Computed values

Al8Se5S3 (P3m1)
functional: PBE+D3(BJ)
remark: doubtful
lattice constant c: 32.10 Å

wurtzite BN, +0.8% isotropic strain within the (10$\bar{1}$0) plane
functional: PBEsol
lattice constant c: 4.239 Å
ρ: 3.451 g/cm^3
average nearest-neighbor distance: 1.561 Å
shortest bond length from B to its first coordination sphere: 1.561 Å
longest B bond length in the first coordination shell: 1.588 Å
strain along the (10$\bar{1}$0) plane normal: -0.169 %
measured: unstrained BN (w-BN, P63mc): a = 2.55, c = 4.213 Å (298 K, X-ray structural analysis); unstrained BN (wurtzite, P63mc): density = 3.48 g/cm³ (300 K)

KPtS$_{6}$I (#149), +0.75% isotropic strain within the (10$\bar{1}$0) plane
functional: PBEsol
lattice constant c: 7.451 Å
ρ: 3.768 g/cm^3
average nearest-neighbor distance: 2.458 Å
shortest bond length from Pt to its first coordination sphere: 2.346 Å
longest Pt bond length in the first coordination shell: 2.349 Å
strain along the (10$\bar{1}$0) plane normal: -0.618 %

Cu$_{2}$ZnSnSe$_{4}$ (#121), -1.5% isotropic strain within the (100) plane
functional: PBEsol
lattice constant c: 11.15 Å
ρ: 5.795 g/cm^3
average nearest-neighbor distance: 2.411 Å
shortest bond length from Sn to its first coordination sphere: 2.585 Å
longest Sn bond length in the first coordination shell: 2.585 Å
strain along the (100) plane normal: 1.934 %
measured: unstrained Cu2ZnSnSe4 (stannite, I-42m): a = 5.681, c = 11.34 Å (300 K), density = 5.67 g/cm³ (298 K)

Ta$_{4}$Ru$_{2}$C$_{3}$N$_{3}$ (#189), +1.5% isotropic strain within the (10$\bar{1}$0) plane
functional: PBEsol
lattice constant c: 5.764 Å
ρ: 12.94 g/cm^3
average nearest-neighbor distance: 2.192 Å
shortest bond length from N to its first coordination sphere: 2.177 Å
longest N bond length in the first coordination shell: 2.358 Å
strain along the (10$\bar{1}$0) plane normal: -0.964 %

TaMoS4 (P-3m1), +0.8% biaxial strain in the (10-10) plane
functional: PBE+D3(BJ)
lattice constant c: 24.21 Å
ρ: 6.131 g/cm^3
average nearest-neighbor distance: 2.431 Å
shortest bond length from Mo to its first coordination sphere: 2.413 Å
longest Mo bond length in the first coordination shell: 2.422 Å
strain along the (10$\bar{1}$0) plane normal: -0.273 %

Fe$_{9}$Co$_{5}$Ni$_{2}$ (#123), [100] axis strained uniaxially by -2.4%
functional: PBEsol
lattice constant c: 5.707 Å
ρ: 8.660 g/cm^3
average nearest-neighbor distance: 2.421 Å
shortest bond length from Fe to its first coordination sphere: 2.417 Å
longest Fe bond length in the first coordination shell: 2.433 Å
mean lateral strain ε$_{lat}$: 0.971 %

ZnP$_{4}$ (#92), [100] axis strained uniaxially by +2.4%
functional: PBEsol
lattice constant c: 14.33 Å
ρ: 3.505 g/cm^3
average nearest-neighbor distance: 2.249 Å
shortest bond length from Zn to its first coordination sphere: 2.502 Å
longest Zn bond length in the first coordination shell: 2.781 Å
mean lateral strain ε$_{lat}$: -0.643 %
measured: unstrained ZnP4 (P41212): a = 5.015, c = 14.54 Å

GeSiO4 (I-4), -0.75% biaxial strain in the (110) plane
functional: PBE
lattice constant c: 7.462 Å
ρ: 2.898 g/cm^3
average nearest-neighbor distance: 1.668 Å
shortest bond length from Ge to its first coordination sphere: 1.770 Å
longest Ge bond length in the first coordination shell: 1.771 Å
strain along the (110) plane normal: 0.447 %

BaSr$_{2}$Ru$_{3}$O$_{9}$ (#123), -0.8% isotropic strain within the (100) plane
functional: PBEsol
lattice constant c: 11.69 Å
ρ: 6.904 g/cm^3
average nearest-neighbor distance: 2.112 Å
shortest bond length from Ru to its first coordination sphere: 1.930 Å
longest Ru bond length in the first coordination shell: 2.002 Å
strain along the (100) plane normal: 1.434 %

HfTaV$_{4}$N$_{6}$ (#156), -0.8% isotropic strain within the (10$\bar{1}$0) plane
functional: r2SCAN
lattice constant c: 14.51 Å
ρ: 9.543 g/cm^3
average nearest-neighbor distance: 2.093 Å
shortest bond length from V to its first coordination sphere: 2.053 Å
longest V bond length in the first coordination shell: 2.103 Å
strain along the (10$\bar{1}$0) plane normal: 0.756 %

Li$_{7}$TaO$_{6}$ (#146), [1$\bar{1}$00] axis strained uniaxially by -1.5%
functional: PBEsol
lattice constant c: 14.61 Å
ρ: 4.233 g/cm^3
average nearest-neighbor distance: 1.909 Å
shortest bond length from Ta to its first coordination sphere: 1.982 Å
longest Ta bond length in the first coordination shell: 2.032 Å
mean lateral strain ε$_{lat}$: 0.419 %

Fe$_{2}$PtPd (#123), -3% isotropic strain within the (100) plane
functional: PBEsol
lattice constant c: 3.583 Å
ρ: 13.26 g/cm^3
average nearest-neighbor distance: 2.568 Å
shortest bond length from Pt to its first coordination sphere: 2.568 Å
longest Pt bond length in the first coordination shell: 2.689 Å
strain along the (100) plane normal: 3.472 %

hexagonal Mg2Ni (P6222), +1.5% biaxial strain in the (10-10) plane
functional: PBEsol
lattice constant c: 13.27 Å
ρ: 3.502 g/cm^3
average nearest-neighbor distance: 2.626 Å
shortest bond length from Ni to its first coordination sphere: 2.562 Å
longest Ni bond length in the first coordination shell: 2.695 Å
strain along the (10$\bar{1}$0) plane normal: -0.961 %
measured: unstrained Mg2Ni (hexagonal, P6222): a = 5.19, c = 13.22 Å, density = 3.43 g/cm³ (calculated from unit cell)

HfTiO$_{4}$ (#113), [100] axis strained uniaxially by +0.5%
functional: PBE
lattice constant c: 6.197 Å
ρ: 6.867 g/cm^3
average nearest-neighbor distance: 1.986 Å
shortest bond length from O to its first coordination sphere: 1.949 Å
longest O bond length in the first coordination shell: 2.093 Å
mean lateral strain ε$_{lat}$: -0.178 %
measured: unstrained HfTiO4 (Pbcn): density = 7.21 g/cm³

Sn$_{3}$GeSi$_{2}$ (#156), +0.5% isotropic strain within the (10$\bar{1}$0) plane
functional: PBE
lattice constant c: 10.63 Å
ρ: 4.676 g/cm^3
average nearest-neighbor distance: 2.576 Å
shortest bond length from Sn to its first coordination sphere: 2.639 Å
longest Sn bond length in the first coordination shell: 2.879 Å
strain along the (10$\bar{1}$0) plane normal: -0.302 %

GaP (P63/mmc), at 1.5 GPa
functional: rev-vdW-DF2
remark: doubtful
lattice constant c: 6.968 Å

AgAu$_{2}$N (#123), +0.5% isotropic strain within the (001) plane
functional: PBEsol
lattice constant c: 4.317 Å
ρ: 11.21 g/cm^3
average nearest-neighbor distance: 2.117 Å
longest N bond length in the first coordination shell: 2.159 Å
strain along the (001) plane normal: -0.319 %

rutile SnO$_{2}$, [100] axis strained uniaxially by -2%
functional: PBEsol
lattice constant c: 3.224 Å
ρ: 6.865 g/cm^3
average nearest-neighbor distance: 2.061 Å
shortest bond length from O to its first coordination sphere: 2.061 Å
longest O bond length in the first coordination shell: 2.073 Å
mean lateral strain ε$_{lat}$: 0.757 %
measured: unstrained SnO2 (rutile, P42/mnm): a = 4.7, c = 3.2 Å; unstrained SnO2 (tetragonal, P42/mnm): density = 7 g/cm³

MgZn$_{3}$O$_{4}$ (#156), -1.5% isotropic strain within the (10$\bar{1}$0) plane
functional: PBEsol
lattice constant c: 20.44 Å
ρ: 5.045 g/cm^3
average nearest-neighbor distance: 1.964 Å
shortest bond length from O to its first coordination sphere: 1.952 Å
longest O bond length in the first coordination shell: 1.981 Å
strain along the (10$\bar{1}$0) plane normal: 1.685 %

Cs2Zn3ZrF12 (R-3m)
functional: r2SCAN
remark: doubtful
lattice constant c: 19.34 Å
longest Zn bond length in the first coordination shell: 2.157 Å

Co$_{2}$NiSi$_{6}$ (#139), [100] axis strained uniaxially by +2%
functional: PBE
lattice constant c: 15.95 Å
ρ: 4.880 g/cm^3
average nearest-neighbor distance: 2.316 Å
shortest bond length from Si to its first coordination sphere: 2.301 Å
longest Si bond length in the first coordination shell: 2.359 Å
mean lateral strain ε$_{lat}$: -0.568 %

InAlO$_{3}$ (#160), -1.5% isotropic strain within the (10$\bar{1}$0) plane
functional: PBE
lattice constant c: 17.88 Å
ρ: 5.694 g/cm^3
average nearest-neighbor distance: 1.940 Å
shortest bond length from Al to its first coordination sphere: 1.878 Å
longest Al bond length in the first coordination shell: 1.903 Å
strain along the (10$\bar{1}$0) plane normal: 1.423 %

Pb$_{2}$ZrTiO$_{6}$ (#25)
functional: PBE
remark: doubtful
lattice constant c: 4.451 Å

Hf$_{3}$ZrO$_{8}$ (#115), -0.5% isotropic strain within the (100) plane
functional: PBE
lattice constant c: 10.45 Å
ρ: 9.227 g/cm^3
average nearest-neighbor distance: 2.075 Å
shortest bond length from O to its first coordination sphere: 2.070 Å
longest O bond length in the first coordination shell: 2.084 Å
strain along the (100) plane normal: 0.400 %

NiPtAsI (#156)
functional: PBE
remark: doubtful
lattice constant c: 6.409 Å

Se (#148)
functional: r²SCAN+D3(BJ)
remark: doubtful
lattice constant c: 4.482 Å
measured: a = 11.36, c = 4.43 Å (rhombohedral)

Cu$_{2}$NbN$_{2}$Br (#187), +1.5% isotropic strain within the (10$\bar{1}$0) plane
functional: LDA
lattice constant c: 9.274 Å
ρ: 7.119 g/cm^3
average nearest-neighbor distance: 2.108 Å
shortest bond length from Br to its first coordination sphere: 2.413 Å
longest Br bond length in the first coordination shell: 2.413 Å
strain along the (10$\bar{1}$0) plane normal: -1.037 %

CuAu-ordered InGaSb$_{2}$ (#115), [100] axis strained uniaxially by -2.4%
functional: PBEsol
lattice constant c: 6.394 Å
ρ: 5.697 g/cm^3
average nearest-neighbor distance: 2.693 Å
shortest bond length from Sb to its first coordination sphere: 2.655 Å
longest Sb bond length in the first coordination shell: 2.798 Å
mean lateral strain ε$_{lat}$: 0.642 %

LaInGa (#187), -1.5% isotropic strain within the (10$\bar{1}$0) plane
functional: PBEsol
lattice constant c: 4.312 Å
ρ: 7.115 g/cm^3
average nearest-neighbor distance: 2.844 Å
shortest bond length from In to its first coordination sphere: 2.589 Å
longest In bond length in the first coordination shell: 2.609 Å
strain along the (10$\bar{1}$0) plane normal: 0.897 %

Fe2PtMn9 (P4/mmm), +3% uniaxial strain along [100]
functional: LDA
lattice constant c: 10.20 Å
ρ: 10.56 g/cm^3
average nearest-neighbor distance: 2.390 Å
shortest bond length from Fe to its first coordination sphere: 2.350 Å
longest Fe bond length in the first coordination shell: 2.487 Å
mean lateral strain ε$_{lat}$: -1.012 %

CoAl$_{3}$ (#123), [100] axis strained uniaxially by +1.2%
functional: PBE
lattice constant c: 7.450 Å
ρ: 4.071 g/cm^3
average nearest-neighbor distance: 2.546 Å
shortest bond length from Co to its first coordination sphere: 2.478 Å
longest Co bond length in the first coordination shell: 2.787 Å
mean lateral strain ε$_{lat}$: -0.314 %